Si3GeSn2 (space group Imm2)
functional: optB86b-vdW
remark: doubtful: it includes the strain energy of another functional's geometry
formation enthalpy: 0.13 eV/atom

rutile GeO2 (space group P42/mnm), (100) surface, 11.1 Å film
functional: LDA
remark: doubtful: it includes the strain energy of another functional's geometry
surface energy per unit area: 1.41 J m-2

orthorhombic RuNiSi₂ (space group Pmn2₁, No. 31), (100) facet, 9.0 Å slab
functional: PBEsol
work function φ: 4.75 eV

monoclinic AlNi₅ (space group C2/m, No. 12)
functional: PBE
remark: doubtful
electronic density of states near the Fermi level (within about 0.4 eV): 1.222 states/eV per atom
spin polarization near the Fermi level: -19.76 %

monoclinic molybdenum tetraphosphide (MoP₄) (space group C2/c, No. 15), (001) facet, 11.0 Å slab
functional: LDA
electronic density of states near the Fermi level (within about 0.2 eV): 0.317 states/eV per atom

monoclinic SnSi₄ (space group Cm, No. 8)
functional: PBEsol
lattice parameter along the a axis: 6.912 Å
cell parameter along the b axis: 4.002 Å
c-axis length: 16.54 Å

PdAu2, (001) film, about 12 Å thick
functional: r2SCAN+SOC
work function φ: 5.18 eV

trigonal HfZrNbN₃ (space group P3m1, No. 156), (11-20) facet, 6.3 Å slab
functional: r2SCAN
surface energy per unit area: 2.64 J m-2

monoclinic GeBiSbTe₄ (space group P2₁/m, No. 11)
functional: GLLB-SC
harmonic mean of the directional hole effective masses: 0.081 m_e

tetragonal Nb₂RuPt (space group P4/mmm, No. 123), (110) facet, 6.0 Å slab
functional: LDA
electronic density of states near the Fermi level (within about 0.2 eV): 1.065 states/eV per atom

orthorhombic TiAl₄ (space group Immm, No. 71)
functional: PBE
lattice parameter along the a axis: 3.001 Å
cell parameter along the b axis: 3.906 Å
c-axis length: 14.05 Å

monoclinic InGa₂Al₂Sb₅ (space group Cm, No. 8), neutral In-on-Al antisite (site 1 of 2), 30-site supercell, all Δμ = 0 relative to the elemental phases
functional: PET-OMat-S (machine-learned potential)
formation energy E_f: 0.10 eV

monoclinic In₄AlP₃Sb₂ (space group Cm, No. 8)
functional: LDA
volume per atom: 27.2 A^3/atom

YSc2InN4 (space group I-4m2), (100) surface, 4.6 Å film
functional: PBE
conduction band minimum below the vacuum level: 2.56 eV

trigonal AlBN₂ (space group P3m1, No. 156), (11-20) facet, 4.3 Å slab
functional: HSE06
calculated minimum direct band gap: 3.205 eV

orthorhombic WMo₂Si₆ (space group Immm, No. 71)
functional: PBEsol
lattice parameter along the a axis: 3.196 Å
cell parameter along the b axis: 7.821 Å
c-axis length: 9.593 Å
mass per unit volume: 7.539 g/cc
⟨dNN⟩: 2.589 Å
minimum nearest-neighbour distance: 2.578 Å

AgMg3 (space group P63/mmc), (0001) surface, 9.7 Å film
functional: PBEsol
⟨dNN⟩: 2.929 Å
slab thickness d between the centres of the outermost atoms: 7.506 Å
minimum nearest-neighbour distance: 2.852 Å

MgGeCS (space group Pmm2)
functional: PBEsol
effective mass of electrons: 0.37 m_e

rhombohedral SnGeSTe (space group R3m, No. 160), (11-20) facet, 4.2 Å slab
functional: PBE
remark: doubtful: it includes the strain energy of another functional's geometry
surface energy per unit area: 0.11 J m-2

Ti2CN (space group R-3m), (11-20) surface, 4.5 Å film
functional: PBEsol
work function φ: 3.88 eV

Au2AgSn (space group Cmcm)
functional: PET-MAD-S 1.6 (machine-learned potential)
volume per atom: 19.5 A^3/atom

Si4CGe3 (space group Amm2), P substituting for Ge (site 2 of 2), 1 in 12
functional: PBEsol
substitution energy E_sub: -0.83 eV

cubic TaNb₃ (space group Fm-3m, No. 225), (110) facet, 9.4 Å slab
functional: r2SCAN
calculated VBM–CBM gap: 0.00 eV

monoclinic Ge₆SeTe₅ (space group Cm, No. 8), neutral Te vacancy (site 1 of 5), 36-site supercell, all Δμ = 0 relative to the elemental phases
functional: r2SCAN
formation energy E_f: 2.48 eV